Calculated properties

compound & space group & system & functional & net spin magnetisation per cell [μB] & maximum local spin moment [μB] \\
\hline
triclinic CuMg2O6Te & No. 1 & neutral vacancy on the O sublattice (site 1 of 6), 30-atom host supercell & DFT (PBEsol) & 3 & 0.611 \\
Ag2SiS3 & P21/c & Pt substituting for Ag (4-fold site), 1 in 8 & TASK & 0.996 & 0.426 \\